DFT results

Zr4Si5Se3 (space group P4mm) by r2SCAN → mean surface energy of the equilibrium shape 0.67 J/m², share of the equilibrium shape on its main form of face 62 %, flatness of the equilibrium shape 3.45, elongation of the equilibrium shape 1, sphericity of the equilibrium shape 0.72, formation energy of a 5 nm particle -0.832 eV per atom
beta-InSe (space group P63/mmc), (0001) surface by r2SCAN → surface energy 0.0 J/m²
V4Mn5Co (space group C2/m) by r2SCAN → largest atomic moment 2.78 μB, magnetisation 0.44 T, size of the spin polarisation at Fermi level 31 %
NaZn3AlS5 (space group P212121) by r²SCAN+rVV10 → formation energy -1.1 eV per atom